* HfPtPd$_{2}$ [I4/mmm, no. 139], (100)-oriented surface, film thickness 9.9 Å: rev-vdW-DF2 density of states within about 0.2 eV of the Fermi level 0.393 states/eV per atom
* Nb$_{4}$W$_{3}$Mo$_{4}$ [C2/m, no. 12], (110)-oriented surface, film thickness 13.3 Å: HISS density of states within about 0.2 eV of the Fermi level 0.505 states/eV per atom
* Sc$_{5}$Al$_{3}$ [P4/mmm, no. 123], (110)-oriented surface, film thickness 6.6 Å: DFT (r2SCAN) density of states within about 0.2 eV of the Fermi level 1.141 states/eV per atom
* SrAu$_{4}$ZnIn [I-4m2, no. 119], (100)-oriented surface, film thickness 7.1 Å: DFT-PBEsol (remark: doubtful) density of states within about 0.2 eV of the Fermi level 0.325 states/eV per atom
* K$_{2}$VBr$_{6}$, (111) slab, ~12 Å thick, indexed on the ordered crystal's axes: DFT (r2SCAN) (remark: doubtful: the average over energy may be far from the value at the Fermi level itself, and can even change the other way) density of states within about 0.2 eV of the Fermi level 0.521 states/eV per atom
* Hf$_{5}$MnRh$_{4}$ [P4/mmm, no. 123], (110)-oriented surface, film thickness 4.5 Å: DFT-PBEsol density of states within about 0.2 eV of the Fermi level 0.776 states/eV per atom, spin polarisation near the Fermi level -14.22 %, largest spin moment on one atom 2.368 μB
* Pt$_{2}$SnBi [P-6m2, no. 187], (11-20)-oriented surface, film thickness 4.2 Å: r²SCAN-L (remark: doubtful) density of states within about 0.2 eV of the Fermi level 0.297 states/eV per atom
* Ir$_{2}$In$_{5}$, (001) slab, thickness ≈ 11 Å, La substituted for the outermost In: HISS density of states within about 0.2 eV of the Fermi level 0.264 states/eV per atom
* PdIn [P2$_{1}$3, no. 198], (001)-oriented surface, film thickness 5.2 Å: DFT-PBEsol (remark: doubtful) density of states within about 0.2 eV of the Fermi level 0.548 states/eV per atom
* TaCo$_{4}$Al$_{5}$ [P4/mmm, no. 123]: DFT-PBEsol density of states within about 0.2 eV of the Fermi level 0.488 states/eV per atom, shear modulus (Hill average) 113.5 GPa, Young's modulus (Hill average) 282.9 GPa, elastic constant C11 323.9 GPa, elastic constant C12 112.3 GPa, elastic constant C13 133.0 GPa
* Ta$_{6}$Al$_{7}$, (10-11) slab, thickness t ≈ 13 Å: hybrid DFT (HSE06) density of states within about 0.2 eV of the Fermi level 0.471 states/eV per atom
* ScZrRuAg [P4mm, no. 99]: vdW-DF3-opt1 density of states within about 0.2 eV of the Fermi level 0.879 states/eV per atom, mean Fermi velocity 3.299 10⁵ m/s
* YRh$_{2}$Zn$_{4}$ [P4$_{2}$/mnm, no. 136], (100)-oriented surface, film thickness 3.7 Å: r²SCAN+SOC density of states within about 0.2 eV of the Fermi level 0.359 states/eV per atom
* NbW$_{2}$Mo [Fm-3m, no. 225], (110)-oriented surface, film thickness 9.0 Å: hybrid DFT (HSE06) (remark: doubtful) density of states within about 0.2 eV of the Fermi level 0.548 states/eV per atom
* NbRu2Ta2W [#65], (100)-oriented surface, 4.4 Å film: WC density of states within about 0.2 eV of the Fermi level 0.857 states/eV per atom
* Au$_{2}$Ag$_{6}$Sb [Immm, no. 71], (010)-oriented surface, film thickness 8.7 Å: DFT (r2SCAN) density of states within about 0.2 eV of the Fermi level 0.278 states/eV per atom
* ZrMnGe, (001) slab, approximately 14 Å thick, indexed in the ordered unit cell, with Ta on the outermost Zr sites: SOGGA density of states within about 0.2 eV of the Fermi level 0.672 states/eV per atom, spin polarisation near the Fermi level 27.53 %, largest spin moment on one atom 0.285 μB
* TiNi$_{2}$CuAl$_{2}$ [Amm2, no. 38], (010)-oriented surface, film thickness 4.2 Å: HISS density of states within about 0.2 eV of the Fermi level 0.543 states/eV per atom
* Ba$_{5}$Mg$_{4}$Ga, (110) slab, approx. thickness: 9 Å, orientation: {110} (parent cubic basis): SG4 density of states within about 0.2 eV of the Fermi level 1.088 states/eV per atom
* FePd$_{2}$Cu [P4/mmm, no. 123]: DFT (r2SCAN) density of states within about 0.2 eV of the Fermi level 0.598 states/eV per atom, mean Fermi velocity 4.705 10⁵ m/s, spin polarisation near the Fermi level -58.62 %, largest spin moment on one atom 3.373 μB
* Pt$_{3}$Sb$_{2}$ [Ibam, no. 72]: DFT (LDA) density of states within about 0.2 eV of the Fermi level 0.319 states/eV per atom
* chromium monogermanide [P6/mmm, no. 191], (10-10)-oriented surface, film thickness 18.6 Å: DFT (LDA) density of states within about 0.2 eV of the Fermi level 0.857 states/eV per atom
* L10 VRh: DFT (r2SCAN) density of states within about 0.2 eV of the Fermi level 1.028 states/eV per atom, mean Fermi velocity 4.612 10⁵ m/s
* cobalt chromate [Cmcm, no. 63], (110)-oriented surface, film thickness 4.5 Å: DFT-PBEsol density of states within about 0.2 eV of the Fermi level 0.343 states/eV per atom, spin polarisation near the Fermi level 14.31 %, largest spin moment on one atom 0.456 μB
* SrRuRhP$_{2}$ [I-4m2, no. 119], (100)-oriented surface, film thickness 7.9 Å: DFT-PBEsol density of states within about 0.2 eV of the Fermi level 0.601 states/eV per atom
* Zr$_{2}$Pt$_{2}$Ga [C2/c, no. 15], (100)-oriented surface, film thickness 8.8 Å: DFT (r2SCAN) density of states within about 0.2 eV of the Fermi level 0.619 states/eV per atom
* LaCoGe$_{2}$, (001) slab, thickness ≈ 8 Å, Fe substituted for the outermost Co: DFT-PBEsol density of states within about 0.2 eV of the Fermi level 0.644 states/eV per atom, spin polarisation near the Fermi level -8.84 %, largest spin moment on one atom 2.259 μB
* Ir2Pt [Cmcm]: DFT-PBEsol density of states within about 0.2 eV of the Fermi level 1.155 states/eV per atom
* AmP [Fm-3m], (001) surface, 8.4 Å film: DFT (r2SCAN) density of states within about 0.2 eV of the Fermi level 1.365 states/eV per atom, spin polarisation near the Fermi level 99.54 %, largest spin moment on one atom 6.274 μB
* ordered InP$_{0.5}$Sb$_{0.5}$ [P2$_{1}$/m, no. 11]: WC density of states within about 0.2 eV of the Fermi level 0.393 states/eV per atom
* Sn$_{2}$AsTe [R3m, no. 160]: DFT-PBEsol density of states within about 0.2 eV of the Fermi level 0.467 states/eV per atom, mean Fermi velocity 6.727 10⁵ m/s, shear modulus (Hill average) 18.90 GPa, Young's modulus (Hill average) 49.88 GPa, elastic constant C11 71.46 GPa, elastic constant C12 37.30 GPa
* MgLa$_{2}$NbO$_{6}$ [R-3, no. 148]: r²SCAN+rVV10 density of states within about 0.2 eV of the Fermi level 0.445 states/eV per atom